Simulation summary

monoclinic La$_2$Ti$_2$SiO$_9$ (space group C2/m), Ti vacancy, Wyckoff position 4g (0, 0.24, 0) | r2SCAN with HSE06 band edges | unpaired electron number in the q = -4 state 0.00
CuAu-ordered GaAlN2 (space group P-4m2), Mg on Ga's site | r2SCAN with HSE06 band edges (remark: further charges may be stable) | acceptor level (0/−1) above E$_v$ 0.81 eV | acceptor level (0/−1) below E$_c$ 3.36 eV
monoclinic HgAs$_2$S$_4$ (space group C2/m) | r2SCAN+rVV10 | exfoliation energy per unit area 25.1 meV/Å^2 | exfoliation energy 96 meV/atom | monolayer ionization energy 5.56 eV | 1L electron affinity 3.74 eV
tetragonal Ag$_2$MgSiS$_4$ (space group I$\bar{4}$), Li atom occupying a Mg lattice site, growth conditions most conducive to defect formation | r2SCAN with HSE06 band edges | formation energy E$_f$ of the defect with charge +1 for a Fermi level at the top of the valence band 1.34 eV | formation energy E$_f$ of the defect with charge 0 for a Fermi level at the top of the valence band 0.86 eV | formation energy E$_f$ of the defect with charge -1 for a Fermi level at the top of the valence band 1.12 eV
In2SnO5 (space group Cmcm), Al on Sn's site | HSE06 hybrid DFT (remark: further charges may be stable) | transition level (+1/−1) above E$_v$ 1.47 eV | transition level (+1/−1) below E$_c$ 1.46 eV
C-type yttrium sesquioxide, complex formed by a Hf atom occupying an Y lattice site and a N atom occupying an O lattice site | HSE06 hybrid DFT (remark: Hf_Y–N_O(+5) may not be converged) | net spin moment at charge +5 1 μB
monoclinic YBiSe$_3$ (space group P2$_1$/m), Se on the Bi site | r2SCAN+rVV10 with HSE06 band edges | acceptor level (0/−1) above E$_v$ 0.94 eV | acceptor level (0/−1) below E$_c$ 0.98 eV | transition level (−1/−3) above E$_v$ 1.14 eV | transition level (−1/−3) below E$_c$ 0.78 eV
BaCa2(CO3)2F2 (space group Cmcm), S on F's site, in the growth that favours it most | r2SCAN with HSE06 band edges | defect formation energy at mid-gap 2.40 eV
orthorhombic SrThBr$_6$ (space group Pmma), Br vacancy, defect at 2f (0.25, 0.5, 0.05), synthesis conditions under which it forms most readily | r2SCAN+rVV10 with HSE06 band edges (remark: further charges may be stable) | formation energy E$_f$ of the defect with charge +1 for a Fermi level at the top of the valence band -2.67 eV | formation energy E$_f$ of the defect with charge 0 for a Fermi level at the top of the valence band 0.46 eV
rhombohedral Ga$_2$SnI$_6$ (space group R3) | r2SCAN+rVV10 | exfoliation energy per unit area 11.6 meV/Å^2 | exfoliation energy 60 meV/atom | monolayer ionization energy 6.16 eV
cubic carbon (space group Fd$\bar{3}$m), complex formed by a substitutional S impurity and a substitutional S impurity | HSE06 hybrid DFT (remark: S_C–S_C(+3) may not be converged) | net spin moment at charge +3 1 μB
rhombohedral Cd$_4$ZnTe$_5$ (space group R3m), Sm atom occupying a Cd lattice site, 3a site, fractional coordinates 0, 0, 0, growth limit where the defect forms most readily | r2SCAN+rVV10 with HSE06 band edges | formation energy E$_f$ of the defect with charge +1 for a Fermi level at the top of the valence band 0.28 eV | formation energy E$_f$ of the defect with charge 0 for a Fermi level at the top of the valence band 1.84 eV | formation energy E$_f$ of the defect with charge -1 for a Fermi level at the top of the valence band 3.96 eV
CaGa2S4 (space group Fddd), S on Ga's site, site 32h at 0.12 0.26 0.75 | r2SCAN with HSE06 band edges | ZPL of the conduction-band-to-defect transition (initial charge state 0) 1.98 eV | reorganization energy for electron capture by the q = 0 defect 0.52 eV | mean phonon energy of the q → q − 1 electron-capture transition with q = 0 27 meV | lower bound on the Huang–Rhys factor S for electron capture in charge state 0 19.4 | classical energy barrier to non-radiative electron capture by the defect in charge state 0 1.04 eV | photoluminescence peak energy for radiative recombination of a conduction-band electron with the defect in charge state 0 1.47 eV
tetragonal Ti$_2$VPd(001) surface (space group P4/mmm), terminated by Ti over V | r2SCAN meta-GGA | electron work function 3.37 eV
rhombohedral Sr$_3$RuO$_6$(10$\bar{1}$1) surface (space group R$\bar{3}$), terminated by SrO over O | r2SCAN meta-GGA | electron work function 3.24 eV
hexagonal V$_3$AsTe$_3$(10$\bar{1}$0) surface (space group P6$_3$/m), terminated by Te over V, from the bulk band edges | HSE06 hybrid DFT | ionization potential (IP) 5.36 eV
hexagonal Ba$_4$Nb$_2$O$_9$ (space group P6$_3$/m), O vacancy, 12i site at (0.11, 0.36, 0.61) | DD-RSH-CAM | double donor level (+2/+1) above E$_v$ 4.51 eV | double donor level (+2/+1) below E$_c$ 2.22 eV | donor level (+1/0) above E$_v$ 4.73 eV | donor level (+1/0) below E$_c$ 2.01 eV | acceptor level (0/−1) above E$_v$ 5.70 eV | acceptor level (0/−1) below E$_c$ 1.04 eV
triclinic AgBi$_3$O$_2$(PO$_4$)$_2$ (space group P1), F atom occupying an O lattice site, Wyckoff site 1a, x = 0.82, y = 0.35, z = 0.01 | HSE06 hybrid DFT (remark: further charges may be stable) | transition level (+1/−1) above E$_v$ 3.01 eV | transition level (+1/−1) below E$_c$ 0.71 eV
As$_{0.5}$Al$_{1.5}$O$_3$ (space group R$\bar{3}$c), random solid solution | r2SCAN meta-GGA (remark: The cell didn't keep the structure that is given, since its atoms moved up to 2.2 Å from their sites, so its values are those of a distorted form) | E$_{form}$ -2.61 eV/atom
orthorhombic Cr$_2$Te$_2$IBr (space group Pmm2) | r2SCAN+rVV10 | Cr-site μ$_{spin}$ magnitude (incl. SOC) 3.13 μB | Te-site μ$_{spin}$ magnitude (incl. SOC) 0.22 μB | total spin moment (SOC included) 6.09 μB per formula unit
SnGe3O8 (space group Immm), N on O's site, site 4j at 0.5 0 0.31 | HSE06 hybrid DFT | ZPL position for hole capture by a center of charge -1 2.17 eV | relaxation energy for hole capture in charge state -1 1.26 eV | average phonon energy for hole capture in charge state -1 65 meV | lower bound on the Huang–Rhys factor S for hole capture in charge state -1 19.5 | classical activation barrier to radiationless hole capture at a centre of charge -1 0.16 eV | luminescence band maximum for radiative capture of a hole by the defect with charge -1 0.91 eV
orthorhombic Ta$_3$B$_4$(001) surface (space group Immm), terminated by Ta over B | r2SCAN meta-GGA | azimuthally averaged tensile surface stress 5.5 N/m
triclinic MgGe$_2$O$_5$(001) surface (space group P$\bar{1}$), terminated by half a plane of Ge over O | r2SCAN meta-GGA | calculated surface band gap 2.87 eV
monoclinic Cd$_2$ZnTe$_3$ (space group Cc), Te on the Cd site, 4a site, fractional coordinates 0.0, 0.25, 0.5, growth limit where the defect forms most readily | r2SCAN+rVV10 with HSE06 band edges | defect formation energy at mid-gap 1.67 eV
elemental silicon, complex formed by a substitutional P impurity and a Si self-interstitial | HSE06 hybrid DFT (remark: P_Si–Si_i(-1) has rearranged away from the named sites) | binding energy E$_b$ (positive if bound) for n-type limit, E$_F$ = E$_c$ 1.71 eV
tetragonal AgBiCr$_2$O$_8$ (space group I$\bar{4}$), Ag vacancy, reservoirs: phases into which the host would decompose | r2SCAN with HSE06 band edges (remark: further charges may be stable; By its imaginary polar vibration the perfect crystal would distort at 0 K, and these numbers are for the undistorted form) | formation energy E$_f$ of the defect with charge +1 for a Fermi level at the top of the valence band 1.46 eV | formation energy E$_f$ of the defect with charge -1 for a Fermi level at the top of the valence band 2.50 eV
monoclinic Ba$_2$TiS$_4$ (space group P2$_1$/m), Al atom occupying a Ti lattice site, growth conditions most conducive to defect formation | r2SCAN+rVV10 with HSE06 band edges | defect formation energy at mid-gap 0.12 eV
cubic Mg$_3$ZnSe$_4$ (space group P$\bar{4}$3m), neutral Mg vacancy, under magnesium-rich conditions | r2SCAN+rVV10 | energy of formation 5.48 eV
Ba6Te5 (space group C2/m), Ba and Te on each other's sites, charge: 0 | r2SCAN+rVV10 (remark: ends as another defect, in which an exchanged atom lies far from the site that it was given) | formation energy of a pair of neighbouring anti-site defects 3.57 eV
orthorhombic CaY$_2$S$_4$ (space group Pnma), N atom occupying a S lattice site, Wyckoff site 4c, atomic coordinates 0.47, 0.25, 0.12 | r2SCAN with HSE06 band edges | acceptor level (0/−1) above E$_v$ 0.55 eV | acceptor level (0/−1) below E$_c$ 1.91 eV
rhombohedral GaAl$_7$O$_{12}$ (space group R$\bar{3}$), Mn atom occupying a Ga lattice site | r2SCAN with HSE06 band edges | spectral width of the emission at T = 300 K (e⁻ capture, initial q = +1) 0.85 eV
cubic trimagnesium diarsenide (space group Ia$\bar{3}$), Mg vacancy | r2SCAN with HSE06 band edges | unpaired electron number in the q = -1 state 1 | unpaired electron number in the q = -2 state 0.00